Computed values

WC-type NbN in P-6m2, Cr substituting for Nb, 1 in 18; HSE06; substitutional energy 3.2 eV
Ni1 P1 Rh1 in P31m, trigonal, S incorporated on the P sublattice (S_P) (3-fold site), sublattice concentration 1/9; r²SCAN; unit cell dimension a 5.949 Å; c 3.501 Å; ⟨d⟩ from the doped site to its 3 NNs 2.160 Å; change in average atomic volume 0.756 %
Ca2 La1 Mg3 in P4/mmm, tetragonal, (101) slab, 11.1 Å thick film; r²SCAN+SOC; electron work function 3.1 eV
F6 Mn2 Sr1 in P-31m, trigonal, (10-11) slab, 7.0 Å thick film; HSE06; ionisation energy 6.4 eV
MnTiO3 in Pnma, (100) surface, 10.6 Å film; PBEsol (remark: not the ground state; doubtful: the cells may differ in a second way, such as a distortion that only some of them made, so their differences needn't come from the stated change); theoretical bandgap energy 0.9 eV
Ca4In2O in I41/amd, (001) surface, 20.5 Å film; HSE06; electron work function 3.2 eV
stannite-type Cu2CdSnSe4, Ge incorporated on the Sn sublattice (Ge_Sn), sublattice concentration 1/4; PET-OMAD-S (machine-learned potential); substitutional energy 0.2 eV
Co3 Ni1 Pd1 in R3m, rhombohedral, (11-20) slab, 5.1 Å thick film; r²SCAN; electron work function 4.5 eV
MgCoAs in Pnma, (010) surface, 9.8 Å film; LDA; D(E) averaged from about 0.2 eV below to about 0.2 eV above E_F 0.665 states/eV per atom
In2Ge2O7 in Fd-3m, Ca substituting for In, 1 in 8; PBEsol; substitutional energy -2.0 eV
Au4 Sb1 Sn3 in Pmm2, orthorhombic; r²SCAN; ΔH_f -0.1 eV atom⁻¹
Cu3 Mg2 Ni1 in R-3m, rhombohedral, neutral Ni on the Cu site (Ni_Cu), periodic cell with 24 atoms; rMS-RPBEl; D(E) averaged from about 0.4 eV below to about 0.4 eV above E_F 0.468 states/eV per atom
Au2 Cu1 In2 Sn1 in P-4m2, tetragonal, Pt incorporated on the Cu sublattice (Pt_Cu), sublattice concentration 1/4; PBEsol; D(E) averaged from about 0.4 eV below to about 0.4 eV above E_F 0.386 states/eV per atom
Cd3 Hg2 O6 Zn1 in C2/m, monoclinic; r²SCAN (remark: doubtful); directional harmonic mean hole mass ⟨1/m_h*⟩⁻¹ 1.107 m₀
Ag1 Pd5 in P4/mmm, tetragonal, neutral vacant Pd site (Va_Pd) (site 2 of 3), in the palladium-rich limit, using a cell of 54 atoms; r²SCAN+D3(BJ) (remark: doubtful: it includes the strain energy of another functional's geometry); formation enthalpy 1.6 eV
Sc6 Si1 Zn5 in Cmmm, orthorhombic, neutral Sc on the Zn site (Sc_Zn) (site 2 of 3), periodic cell with 36 atoms; HISS; D(E) averaged from about 0.4 eV below to about 0.4 eV above E_F 0.497 states/eV per atom